Computed values

Calculations on tungsten (110) surface, bare before adsorption, with 7.1 × 10¹⁴ I atoms/cm² adsorbed (0.85 nm² supercell) with r2SCAN+rVV10 (remark: from a provisional projection) yield an average back-bond ICOHP to W before surface modification (bonds that stay intact, surface W that receives 1 added I) of -2.60 eV and a ⟨ICOHP⟩ of intact W–W backbonds, after modification, surface W with 1 added I of -2.50 eV.